First-principles data

amorphous SiO₂ with 4.1 OH/nm², (1-ethyl-1,4-cyclohexadiene)(ethylbenzene)ruthenium adsorbed on a full inhibitor layer of (dimethylamino)trimethylsilane (bound by SiMe3(NMe2) + H* → SiC3H9* + C2H7N; 2.8 per nm²), A = 1.45 nm² per cell | ωB97M-V//r2SCAN+rVV10 (remark: not checked against measurements; crowded by its periodic images; one patch of a glass that a learned potential made; the slab has a lower form) | molecular adsorption energy (negative if bound): -0.75 eV